SnGe3P4 [C2/m] / rev-vdW-DF2 / ΔE_mix vs. R-3m GeP and R-3m SnP 20.65 meV/atom